Relaxed structures from a DFT study of Ag on Mg's site in MgO (Fm-3m)

They can include metastable forms and reference structures, such as a clean host or a free molecule. Learned potentials proposed many of the starting structures, and made any amorphous part.

A periodic cell (AgMg79O80, charge -1), relaxed in HSE06:
160
Lattice="4.2038 8.4076 -8.4076 8.4076 8.4076 4.2038 8.4076 -8.4076 4.2038" pbc="T T T"
Mg 4.194 6.315 -6.305
O 6.329 6.287 -6.303
Mg 6.357 8.408 -6.302
Mg 12.602 0 -4.192
O 8.409 2.102 -4.203
Mg 10.51 2.093 -4.194
O 12.611 2.102 -4.202
O 2.101 4.18 -4.185
Mg 4.199 4.204 -4.208
O 6.306 4.204 -4.204
Mg 8.412 4.204 -4.199
O 10.51 4.228 -4.223
Mg 12.607 4.204 -4.199
O 4.202 6.306 -4.204
Mg 6.305 6.309 -4.208
O 8.411 6.309 -4.203
Mg 10.51 6.309 -4.212
O 12.611 6.309 -4.2
O 6.328 8.408 -4.182
Mg 8.41 8.408 -4.197
O 10.505 8.408 -4.201
Mg 12.605 8.408 -4.201
O 8.411 10.506 -4.203
Mg 10.511 10.506 -4.212
O 12.611 10.506 -4.2
O 10.51 12.587 -4.223
Mg 12.607 12.611 -4.199
O 12.611 14.714 -4.202
O 8.207 0 -2.103
Ag 10.509 0 -2.102
O 12.812 0 -2.101
O 2.102 2.101 -2.097
Mg 4.198 2.111 -2.102
O 6.282 2.121 -2.104
Mg 8.418 2.093 -2.103
Mg 12.601 2.093 -2.101
O 14.737 2.121 -2.1
O 10.509 2.304 -2.102
O 4.201 4.208 -2.102
Mg 6.303 4.205 -2.105
O 8.388 4.228 -2.103
O 12.63 4.228 -2.101
Mg 14.716 4.205 -2.099
Mg 10.509 4.257 -2.102
O 6.301 6.307 -2.102
Mg 8.399 6.309 -2.103
O 10.509 6.319 -2.102
Mg 12.62 6.309 -2.101
O 14.718 6.307 -2.102
O 8.411 8.408 -2.097
Mg 10.509 8.408 -2.102
O 12.608 8.408 -2.107
Mg 14.717 8.408 -2.102
Mg 8.399 10.506 -2.103
O 10.509 10.496 -2.102
Mg 12.62 10.506 -2.101
O 14.718 10.508 -2.102
Mg 10.509 12.558 -2.102
O 12.63 12.587 -2.101
Mg 14.716 12.611 -2.099
O 18.918 8.408 -0.201
Mg 6.306 -2.098 -0.008
O 8.408 -2.102 -0.002
Mg 10.509 -2.093 -0.01
O 2.125 0 -0.015
Mg 4.204 0 0
O 6.283 0 0.015
Mg 8.417 0 -0.012
Mg 12.6 0 -0.01
Mg 2.101 2.098 0.008
O 4.204 2.105 0
Mg 6.306 2.098 -0.008
O 8.408 2.102 -0.002
Mg 10.509 2.093 -0.01
O 12.61 2.102 -0.001
Mg 14.713 2.099 -0.004
Mg 4.204 4.204 0
O 6.306 4.2 -0.003
Mg 8.412 4.204 -0.005
O 10.509 4.228 0.019
Mg 12.607 4.204 -0.004
O 14.713 4.204 0
Mg 16.82 4.204 0.004
Mg 6.305 6.297 -0.006
O 8.408 6.309 -0.003
Mg 10.508 6.309 0.008
O 12.608 6.309 -0.001
Mg 14.714 6.309 0.004
O 16.817 6.306 0.001
Mg 18.918 6.315 0.01
Mg 8.414 8.408 -0.003
O 10.514 8.408 -0.003
Mg 12.609 8.408 -0.007
O 14.691 8.408 -0.021
Mg 16.827 8.408 0.01
Mg 10.508 10.506 0.008
O 12.608 10.506 -0.001
Mg 14.714 10.506 0.004
O 10.508 0 0.201
Mg 6.309 -4.203 2.099
O 8.408 -4.204 2.102
Mg 10.506 -4.205 2.105
Mg 4.209 -2.111 2.102
O 6.306 -2.101 2.097
Mg 8.412 -2.099 2.101
O 10.507 -2.121 2.125
Mg 12.604 -2.098 2.101
O 4.212 0 2.107
Mg 6.306 0 2.098
O 8.386 0 2.124
O 12.627 0 2.125
Mg 14.709 0 2.102
Mg 4.209 2.111 2.102
O 6.306 2.101 2.097
Mg 8.412 2.099 2.101
O 10.507 2.121 2.125
Mg 12.604 2.098 2.101
O 14.708 2.101 2.102
O 4.207 4.208 2.102
Mg 6.309 4.203 2.099
O 8.408 4.204 2.102
Mg 10.506 4.205 2.105
O 12.609 4.2 2.102
Mg 14.71 4.203 2.099
O 16.796 4.18 2.101
O 18.917 6.104 2.102
O 6.308 6.287 2.078
Mg 8.403 6.309 2.103
O 10.509 6.307 2.107
Mg 12.606 6.297 2.102
O 14.69 6.287 2.1
Mg 16.825 6.315 2.101
O 8.429 8.408 2.08
Mg 10.509 8.408 2.106
O 12.603 8.408 2.097
Mg 14.662 8.408 2.099
Mg 10.506 0 2.154
O 10.51 -4.208 4.207
Mg 10.51 -2.111 4.209
O 12.611 -2.105 4.204
O 10.505 0 4.212
Mg 12.611 0 4.204
O 14.718 0 4.195
Mg 10.51 2.111 4.209
O 12.611 2.105 4.204
Mg 14.713 2.111 4.198
O 16.816 2.099 4.2
O 10.51 4.208 4.207
Mg 12.611 4.204 4.204
O 14.713 4.208 4.201
Mg 16.82 4.204 4.199
Mg 10.509 6.31 4.211
O 12.611 6.303 4.204
Mg 12.619 -2.098 6.306
O 12.596 0 6.283
Mg 14.717 0 6.254
Mg 12.619 2.098 6.306
O 14.716 2.121 6.282
Mg 16.811 2.099 6.306
O 12.614 4.2 6.306

A periodic cell (AgMg79O80, net moment 1 μB), relaxed in HSE06:
160
Lattice="4.2038 8.4076 -8.4076 8.4076 8.4076 4.2038 8.4076 -8.4076 4.2038" pbc="T T T"
Mg 4.204 6.268 -6.317
O 6.299 6.304 -6.312
Mg 6.315 8.408 -6.296
O 8.407 2.108 -4.203
Mg 10.521 2.139 -4.204
O 2.102 4.204 -4.204
Mg 4.203 4.197 -4.2
O 6.306 4.203 -4.203
Mg 8.404 4.211 -4.205
O 10.49 4.238 -4.204
O 4.204 6.3 -4.203
Mg 6.3 6.304 -4.205
O 8.398 6.312 -4.206
Mg 10.499 6.318 -4.205
O 6.304 8.408 -4.201
Mg 8.403 8.408 -4.203
O 10.505 8.408 -4.203
O 8.398 10.503 -4.206
Mg 10.499 10.498 -4.205
O 10.49 12.577 -4.204
Mg 6.306 0 -2.102
O 8.405 0 -2.103
Mg 10.499 0 -2.093
O 2.095 2.104 -2.095
Mg 4.202 2.104 -2.097
O 6.306 2.102 -2.102
Mg 8.409 2.104 -2.107
O 10.516 2.104 -2.109
Mg 12.611 2.14 -2.113
O 14.706 2.104 -2.109
O 4.204 4.204 -2.102
Mg 6.306 4.204 -2.102
O 8.407 4.204 -2.102
Mg 10.51 4.217 -2.102
O 12.611 4.238 -2.083
Mg 14.713 4.217 -2.102
O 6.306 6.306 -2.102
Mg 8.405 6.304 -2.103
O 10.505 6.314 -2.099
Mg 12.61 6.318 -2.091
O 14.716 6.314 -2.098
Mg 16.818 6.305 -2.097
Mg 6.306 8.408 -2.102
O 8.405 8.408 -2.103
Mg 10.509 8.408 -2.101
O 12.612 8.408 -2.098
Mg 14.714 8.408 -2.102
Mg 8.405 10.512 -2.103
O 10.505 10.501 -2.099
Mg 12.61 10.498 -2.091
O 14.716 10.501 -2.098
Mg 16.818 10.51 -2.097
Mg 10.51 12.598 -2.102
O 12.611 12.577 -2.083
Mg 14.713 12.598 -2.102
O 12.611 0 -2.032
Mg 6.307 -2.104 -0.003
O 8.41 -2.095 -0.01
Mg 10.514 -2.103 -0.003
Ag 0 0 0
O 2.174 0 0
Mg 4.23 0 0
O 6.307 0 -0.002
Mg 8.407 0 -0.005
O 10.509 0 0
Mg 12.611 0 0.026
Mg 2.091 2.139 0
O 4.205 2.108 0
Mg 6.307 2.104 -0.003
O 8.41 2.095 -0.01
Mg 10.514 2.103 -0.003
O 12.612 2.107 0.001
Mg 14.708 2.104 -0.001
Mg 4.207 4.211 0.001
O 6.306 4.203 -0.001
Mg 8.409 4.197 -0.004
O 10.509 4.204 0
Mg 12.61 4.211 0.004
O 14.713 4.204 0.001
Mg 16.812 4.197 -0.001
Mg 6.311 6.304 0.001
O 8.407 6.3 -0.001
Mg 10.505 6.305 0.003
O 12.609 6.312 0.01
Mg 14.712 6.303 0.003
O 16.814 6.3 0
Mg 18.928 6.268 0
Mg 8.408 8.408 -0.026
O 10.51 8.408 0
Mg 12.612 8.408 0.005
O 14.712 8.408 0.002
Mg 16.789 8.408 0
O 18.845 8.408 0
Mg 10.505 10.51 0.003
O 12.609 10.503 0.01
Mg 14.712 10.512 0.003
O 8.408 8.408 2.031
O 4.204 -4.204 2.102
Mg 6.306 -4.191 2.102
O 8.408 -4.17 2.083
Mg 10.509 -4.191 2.102
Mg 4.201 -2.103 2.097
O 6.303 -2.093 2.098
Mg 8.409 -2.09 2.091
O 10.514 -2.093 2.099
Mg 12.614 -2.104 2.103
O 4.204 0 2.103
Mg 6.305 0 2.102
O 8.407 0 2.098
Mg 10.51 0 2.101
O 12.614 0 2.103
Mg 4.201 2.103 2.097
O 6.303 2.093 2.098
Mg 8.409 2.09 2.091
O 10.514 2.093 2.099
Mg 12.614 2.104 2.103
O 14.713 2.102 2.102
O 4.204 4.204 2.102
Mg 6.306 4.191 2.102
O 8.408 4.17 2.083
Mg 10.509 4.191 2.102
O 12.612 4.203 2.102
Mg 14.713 4.204 2.102
O 16.815 4.203 2.102
O 6.313 6.304 2.109
Mg 8.408 6.268 2.113
O 10.503 6.304 2.109
Mg 12.61 6.304 2.107
O 14.713 6.305 2.102
Mg 16.817 6.304 2.097
O 18.924 6.304 2.095
Mg 10.52 8.408 2.093
O 12.614 8.408 2.103
O 8.408 -6.096 4.204
O 10.529 -4.17 4.204
Mg 8.408 -4.132 4.204
O 8.408 -2.081 4.204
Mg 10.52 -2.09 4.205
O 12.621 -2.095 4.206
Mg 8.408 0 4.204
O 10.514 0 4.203
Mg 12.616 0 4.203
O 14.715 0 4.201
O 8.408 2.081 4.204
Mg 10.52 2.09 4.205
O 12.621 2.095 4.206
Mg 14.719 2.104 4.205
O 16.815 2.107 4.203
Mg 8.408 4.132 4.204
O 10.529 4.17 4.204
Mg 12.615 4.197 4.205
O 14.713 4.204 4.203
Mg 16.816 4.211 4.2
O 8.408 6.096 4.204
Mg 10.498 6.268 4.204
O 12.612 6.3 4.203
O 12.611 0 6.305
Mg 14.704 0 6.296
O 14.72 2.104 6.312
Mg 16.815 2.14 6.317

A periodic cell (AgMg79O80, charge +1, net moment 2 μB), relaxed in HSE06:
160
Lattice="4.2038 8.4076 -8.4076 8.4076 8.4076 4.2038 8.4076 -8.4076 4.2038" pbc="T T T"
Mg 4.203 6.276 -6.277
O 6.297 6.313 -6.314
Mg 6.334 8.408 -6.277
O 8.404 2.1 -4.205
Mg 10.481 2.131 -4.204
O 2.102 4.204 -4.204
Mg 4.203 4.199 -4.198
O 6.303 4.205 -4.205
Mg 8.402 4.209 -4.205
O 10.511 4.207 -4.205
O 4.203 6.307 -4.201
Mg 6.306 6.303 -4.199
O 8.405 6.307 -4.207
Mg 10.506 6.312 -4.205
O 6.302 8.408 -4.202
Mg 8.412 8.408 -4.201
O 10.508 8.408 -4.205
O 8.405 10.509 -4.207
Mg 10.506 10.503 -4.205
O 10.511 12.608 -4.205
Mg 6.306 0 -2.102
O 8.406 0 -2.106
Mg 10.481 0 -2.074
O 12.611 0 -2.058
O 2.094 2.095 -2.094
Mg 4.209 2.104 -2.102
O 6.306 2.102 -2.102
Mg 8.402 2.104 -2.101
O 10.518 2.095 -2.11
Mg 12.611 2.131 -2.073
O 14.705 2.095 -2.11
O 4.202 4.202 -2.099
Mg 6.306 4.204 -2.102
O 8.409 4.202 -2.105
Mg 10.507 4.21 -2.101
O 12.61 4.207 -2.104
Mg 14.714 4.21 -2.1
O 6.306 6.305 -2.102
Mg 8.408 6.302 -2.108
O 10.508 6.307 -2.103
Mg 12.61 6.312 -2.099
O 14.712 6.307 -2.101
Mg 16.81 6.304 -2.104
Mg 6.306 8.408 -2.102
O 8.407 8.408 -2.11
Mg 10.514 8.408 -2.108
O 12.61 8.408 -2.101
Mg 14.707 8.408 -2.106
O 16.813 8.407 -2.099
Mg 8.408 10.514 -2.108
O 10.508 10.509 -2.103
Mg 12.61 10.503 -2.099
O 14.712 10.509 -2.101
Mg 16.81 10.511 -2.104
Mg 10.507 12.605 -2.101
O 12.61 12.608 -2.104
Mg 14.714 12.605 -2.1
Mg 6.312 -2.106 0
O 8.411 -2.101 -0.003
Mg 10.508 -2.104 0.006
Ag 0 0 0
O 2.146 0 0
Mg 4.252 0 0.001
O 6.313 0 0
Mg 8.405 0 0.004
O 10.512 0 0.002
Mg 12.61 0 0.048
Mg 2.13 2.131 0
O 4.207 2.1 0.001
Mg 6.312 2.106 0
O 8.411 2.101 -0.003
Mg 10.508 2.104 0.006
O 12.611 2.1 0.003
Mg 14.714 2.104 0.005
Mg 4.21 4.209 0.001
O 6.308 4.205 0.001
Mg 8.409 4.198 -0.006
O 10.51 4.204 0
Mg 12.61 4.209 0.006
O 14.71 4.202 -0.001
Mg 16.809 4.198 -0.001
Mg 6.305 6.303 -0.005
O 8.408 6.308 -0.003
Mg 10.511 6.304 -0.006
O 12.608 6.307 0.003
Mg 14.707 6.302 0
O 16.812 6.307 -0.001
Mg 18.888 6.276 0
Mg 8.409 8.408 -0.048
O 10.506 8.408 -0.002
Mg 12.614 8.408 -0.004
O 14.706 8.408 0
Mg 16.767 8.408 -0.001
O 18.873 8.407 0
Mg 10.511 10.511 -0.006
O 12.608 10.509 0.003
Mg 14.707 10.514 0
O 4.204 -4.204 2.102
Mg 6.305 -4.198 2.1
O 8.409 -4.2 2.104
Mg 10.512 -4.198 2.101
Mg 4.209 -2.104 2.104
O 6.307 -2.101 2.101
Mg 8.408 -2.096 2.099
O 10.511 -2.101 2.103
Mg 12.611 -2.106 2.108
O 4.206 0 2.099
Mg 6.312 0 2.106
O 8.409 0 2.101
Mg 10.505 0 2.108
O 12.612 0 2.11
Mg 4.21 2.104 2.104
O 6.307 2.101 2.101
Mg 8.409 2.096 2.099
O 10.511 2.101 2.103
Mg 12.611 2.106 2.108
O 14.713 2.102 2.102
O 4.204 4.204 2.102
Mg 6.305 4.198 2.1
O 8.408 4.2 2.104
Mg 10.512 4.198 2.101
O 12.61 4.206 2.105
Mg 14.713 4.204 2.102
O 16.817 4.206 2.099
O 6.314 6.313 2.11
Mg 8.408 6.276 2.073
O 10.501 6.313 2.11
Mg 12.616 6.303 2.101
O 14.713 6.306 2.102
Mg 16.81 6.303 2.102
O 18.925 6.313 2.094
O 8.408 8.408 2.058
Mg 10.538 8.408 2.074
O 12.613 8.408 2.106
O 8.407 -6.261 4.204
Mg 8.408 -4.154 4.204
O 10.507 -4.201 4.205
O 8.408 -2.094 4.204
Mg 10.513 -2.096 4.205
O 12.614 -2.101 4.207
Mg 8.408 0 4.204
O 10.51 0 4.205
Mg 12.607 0 4.201
O 14.717 0 4.202
O 8.408 2.094 4.204
Mg 10.513 2.096 4.205
O 12.614 2.101 4.207
Mg 14.713 2.104 4.199
O 16.816 2.1 4.201
Mg 8.408 4.154 4.204
O 10.508 4.2 4.205
Mg 12.617 4.198 4.205
O 14.716 4.202 4.205
Mg 16.816 4.209 4.198
O 8.408 6.261 4.204
Mg 10.538 6.276 4.204
O 12.614 6.308 4.205
Mg 14.685 0 6.277
O 14.721 2.095 6.314
Mg 16.816 2.131 6.277

A periodic cell (AgMg79O80, charge +2, net moment 1 μB), relaxed in HSE06:
160
Lattice="4.2038 8.4076 -8.4076 8.4076 8.4076 4.2038 8.4076 -8.4076 4.2038" pbc="T T T"
O 6.291 6.319 -6.316
Mg 8.413 6.303 -6.301
Mg 8.413 10.512 -6.301
Mg 4.204 6.28 -6.243
Mg 6.33 8.408 -6.244
O 8.416 2.083 -4.206
Mg 10.469 2.143 -4.205
O 2.102 4.204 -4.204
Mg 4.202 4.197 -4.192
O 6.303 4.202 -4.206
Mg 8.4 4.209 -4.206
O 10.528 4.193 -4.207
O 4.203 6.306 -4.19
Mg 6.308 6.299 -4.19
O 8.406 6.304 -4.211
Mg 10.505 6.315 -4.206
O 6.301 8.407 -4.194
Mg 8.413 8.408 -4.199
O 10.505 8.408 -4.21
O 8.406 10.512 -4.211
Mg 10.505 10.5 -4.206
O 10.527 12.622 -4.207
Mg 6.306 0 -2.102
O 8.422 0 -2.121
O 2.087 2.088 -2.09
Mg 4.207 2.103 -2.105
O 6.306 2.097 -2.102
Mg 8.405 2.103 -2.099
O 10.524 2.088 -2.113
O 14.699 2.089 -2.112
O 4.199 4.196 -2.093
Mg 6.306 4.2 -2.102
O 8.412 4.196 -2.111
Mg 10.508 4.208 -2.1
O 12.611 4.192 -2.118
Mg 14.714 4.209 -2.096
O 6.306 6.302 -2.102
Mg 8.409 6.298 -2.114
O 10.51 6.302 -2.109
Mg 12.61 6.315 -2.099
O 14.712 6.306 -2.1
Mg 6.306 8.408 -2.102
O 8.408 8.408 -2.118
Mg 10.515 8.408 -2.116
O 12.609 8.408 -2.103
Mg 14.703 8.408 -2.108
O 16.828 8.408 -2.084
Mg 8.409 10.518 -2.114
O 10.51 10.513 -2.109
Mg 12.61 10.5 -2.099
O 14.712 10.51 -2.1
Mg 10.508 12.608 -2.1
O 12.61 12.623 -2.118
Mg 14.714 12.606 -2.096
Mg 10.486 0 -2.041
O 12.612 0 -2.03
Mg 12.611 2.127 -2.039
Mg 8.41 8.408 -0.078
Mg 6.317 -2.107 0
O 8.414 -2.102 -0.002
Mg 10.506 -2.107 0.016
Ag 0 0 0
O 2.016 0 0.001
Mg 4.284 0 0.002
O 6.322 0 -0.003
Mg 8.407 0 0.011
O 10.514 0 0.012
Mg 2.143 2.143 0.001
O 4.195 2.083 0.002
Mg 6.317 2.107 0
O 8.414 2.102 -0.002
Mg 10.506 2.107 0.016
O 12.61 2.102 0.013
Mg 14.716 2.108 0.014
Mg 4.211 4.209 0.002
O 6.309 4.202 0.002
Mg 8.409 4.197 -0.012
O 10.509 4.204 0
Mg 12.61 4.211 0.012
O 14.711 4.206 -0.002
Mg 16.808 4.199 -0.002
Mg 6.303 6.3 -0.014
O 8.409 6.306 -0.013
Mg 10.513 6.301 -0.016
O 12.605 6.306 0.002
Mg 14.702 6.301 0
O 16.824 6.325 -0.002
Mg 18.876 6.265 -0.001
O 10.505 8.408 -0.012
Mg 12.612 8.408 -0.011
O 14.697 8.408 0.002
Mg 16.735 8.408 -0.002
O 19.003 8.408 -0.001
Mg 10.513 10.514 -0.016
O 12.605 10.509 0.002
Mg 14.702 10.515 0
Mg 12.61 0 0.078
Mg 8.408 6.28 2.039
O 8.407 8.408 2.03
Mg 10.533 8.408 2.04
O 4.204 -4.204 2.102
Mg 6.305 -4.198 2.096
O 8.409 -4.216 2.118
Mg 10.511 -4.2 2.1
O 6.307 -2.102 2.1
Mg 8.409 -2.093 2.099
O 10.508 -2.105 2.109
Mg 12.61 -2.11 2.114
O 4.191 0 2.084
Mg 6.316 0 2.108
O 8.41 0 2.103
Mg 10.504 0 2.116
O 12.611 0 2.118
O 6.307 2.102 2.1
Mg 8.409 2.093 2.099
O 10.509 2.105 2.109
Mg 12.61 2.11 2.114
O 14.713 2.106 2.102
O 4.204 4.204 2.102
Mg 6.305 4.198 2.096
O 8.408 4.216 2.118
Mg 10.511 4.2 2.1
O 12.607 4.211 2.111
Mg 14.713 4.207 2.102
O 16.82 4.211 2.093
O 6.32 6.319 2.112
O 10.495 6.32 2.113
Mg 12.615 6.304 2.099
O 14.713 6.311 2.102
Mg 16.812 6.304 2.105
O 18.932 6.32 2.09
O 12.597 8.408 2.121
O 8.407 -6.393 4.204
O 10.492 -4.214 4.207
Mg 8.408 -4.122 4.204
O 8.407 -2.09 4.204
Mg 10.514 -2.092 4.206
O 12.613 -2.104 4.211
Mg 8.408 0 4.204
O 10.514 0 4.21
Mg 12.606 0 4.199
O 14.718 0 4.194
O 8.408 2.09 4.204
Mg 10.514 2.093 4.206
O 12.613 2.104 4.211
Mg 14.71 2.108 4.19
O 16.816 2.102 4.191
Mg 8.407 4.123 4.204
O 10.491 4.214 4.207
Mg 12.619 4.199 4.206
O 14.716 4.206 4.206
Mg 16.817 4.211 4.192
Mg 10.55 6.265 4.205
O 12.603 6.325 4.206
O 8.408 6.392 4.204
Mg 14.689 0 6.244
Mg 16.815 2.127 6.243
Mg 12.606 -2.104 6.301
Mg 12.606 2.104 6.301
O 14.728 2.089 6.316

A periodic cell (AgMg79O80, charge +2, net moment 1 μB), relaxed in HSE06:
160
Lattice="4.2038 8.4076 -8.4076 8.4076 8.4076 4.2038 8.4076 -8.4076 4.2038" pbc="T T T"
Mg 4.203 6.265 -6.266
O 6.295 6.32 -6.322
Mg 6.367 8.408 -6.283
O 8.395 2.102 -4.206
Mg 10.448 2.128 -4.205
O 2.102 4.204 -4.205
Mg 4.202 4.199 -4.197
O 6.298 4.212 -4.209
Mg 8.397 4.211 -4.207
O 10.526 4.192 -4.206
O 4.203 6.325 -4.213
Mg 6.309 6.304 -4.202
O 8.406 6.306 -4.211
Mg 10.507 6.315 -4.206
O 6.287 8.408 -4.219
Mg 8.419 8.408 -4.204
O 10.511 8.408 -4.207
O 8.406 10.51 -4.211
Mg 10.507 10.5 -4.206
O 10.526 12.623 -4.206
O 12.611 0 -2.189
Mg 6.306 0 -2.103
O 8.399 0 -2.107
Mg 10.448 0 -2.078
O 2.092 2.089 -2.089
Mg 4.218 2.108 -2.106
O 6.306 2.106 -2.103
Mg 8.394 2.108 -2.1
O 10.52 2.089 -2.117
Mg 12.611 2.143 -2.062
O 14.702 2.088 -2.118
O 4.202 4.206 -2.1
Mg 6.306 4.208 -2.103
O 8.41 4.206 -2.106
Mg 10.504 4.21 -2.102
O 12.609 4.194 -2.121
Mg 14.716 4.208 -2.101
O 6.306 6.311 -2.103
Mg 8.408 6.301 -2.114
O 10.508 6.306 -2.104
Mg 12.609 6.315 -2.099
O 14.707 6.302 -2.104
Mg 16.8 6.301 -2.106
Mg 6.306 8.408 -2.103
O 8.406 8.408 -2.119
Mg 10.516 8.408 -2.114
O 12.605 8.408 -2.099
Mg 14.7 8.408 -2.108
O 16.804 8.408 -2.099
Mg 8.408 10.515 -2.114
O 10.508 10.51 -2.104
Mg 12.609 10.5 -2.099
O 14.707 10.513 -2.104
Mg 16.8 10.514 -2.106
Mg 10.504 12.606 -2.102
O 12.609 12.622 -2.121
Mg 14.716 12.608 -2.101
Mg 8.411 8.408 -0.081
Mg 6.318 -2.11 0
O 8.415 -2.104 -0.003
Mg 10.505 -2.104 0.005
Ag 0.001 0 -0.001
O 2.174 0 -0.001
Mg 4.281 0 0.001
O 6.322 0 0
Mg 8.403 0 0.005
O 10.528 0 -0.013
Mg 2.165 2.128 -0.001
O 4.217 2.102 0
Mg 6.318 2.11 0
O 8.415 2.104 -0.003
Mg 10.505 2.104 0.005
O 12.61 2.083 -0.01
Mg 14.717 2.103 0.002
Mg 4.216 4.211 0.001
O 6.315 4.212 0.003
Mg 8.41 4.199 -0.008
O 10.51 4.204 -0.001
Mg 12.61 4.209 0.007
O 14.705 4.196 -0.005
Mg 16.804 4.197 -0.003
Mg 6.303 6.304 -0.004
O 8.41 6.325 0.008
Mg 10.515 6.303 -0.007
O 12.605 6.304 0.001
Mg 14.702 6.298 -0.002
O 16.803 6.306 -0.002
Mg 18.855 6.28 -0.001
O 10.492 8.408 0.011
Mg 12.617 8.408 -0.007
O 14.698 8.408 -0.002
Mg 16.739 8.408 -0.003
O 18.846 8.408 -0.001
Mg 10.515 10.512 -0.007
O 12.605 10.512 0.001
Mg 14.702 10.517 -0.002
Mg 12.609 0 0.08
O 4.204 -4.204 2.101
Mg 6.304 -4.2 2.099
O 8.411 -4.214 2.119
Mg 10.516 -4.198 2.1
Mg 4.22 -2.107 2.104
O 6.313 -2.105 2.102
Mg 8.411 -2.092 2.097
O 10.512 -2.102 2.102
Mg 12.612 -2.107 2.112
O 4.216 0 2.097
Mg 6.32 0 2.106
O 8.415 0 2.097
Mg 10.504 0 2.112
O 12.614 0 2.117
Mg 4.22 2.107 2.104
O 6.313 2.106 2.102
Mg 8.411 2.093 2.097
O 10.512 2.102 2.102
Mg 12.612 2.107 2.112
O 14.714 2.097 2.101
O 4.204 4.204 2.101
Mg 6.304 4.2 2.099
O 8.411 4.214 2.119
Mg 10.516 4.198 2.1
O 12.61 4.202 2.104
Mg 14.714 4.2 2.101
O 16.818 4.202 2.098
O 6.318 6.32 2.116
Mg 8.409 6.265 2.06
O 10.5 6.319 2.115
Mg 12.626 6.299 2.098
O 14.714 6.302 2.101
Mg 16.802 6.299 2.104
O 18.928 6.319 2.087
Mg 10.572 8.408 2.077
O 12.621 8.408 2.105
O 8.409 8.408 2.187
O 8.408 -6.392 4.203
O 10.494 -4.216 4.204
Mg 8.408 -4.123 4.203
O 8.408 -2.09 4.203
Mg 10.513 -2.093 4.204
O 12.614 -2.102 4.209
Mg 8.408 0 4.203
O 10.509 0 4.205
Mg 12.601 0 4.203
O 14.733 0 4.217
O 8.408 2.09 4.203
Mg 10.513 2.093 4.204
O 12.614 2.102 4.209
Mg 14.711 2.103 4.2
O 16.817 2.083 4.211
Mg 8.408 4.123 4.203
O 10.494 4.216 4.204
Mg 12.623 4.197 4.205
O 14.722 4.196 4.207
Mg 16.818 4.209 4.195
Mg 10.572 6.28 4.203
O 12.625 6.306 4.204
O 8.408 6.392 4.203
Mg 14.653 0 6.281
O 14.725 2.088 6.32
Mg 16.817 2.143 6.264
